Calculations on an O atom (bonded to 1 Ga and 2 Zn; to 1 Ga and 3 Zn without the defect; 2.24 Å from the defect) at interstitial H (charge -1; as a hydroxyl; nearest metals Zn at 2.4 Å, Zn at 2.4 Å, Ga at 2.5 Å, In at 2.9 Å and Ga at 2.9 Å) in low-density a-InGaZnO<sub>4</sub> (ρ = 5.53 g/cm³) with HSE06 on r2SCAN geometries (remark: such values missed their lab check; a learned potential made the glass; metals trap two of the electrons, and in HSE06 such forms are almost never as stable as charge +1; includes a lasting rearrangement of the glass) yield a quadrupole coupling C_Q of ¹⁷O of 3.93 MHz.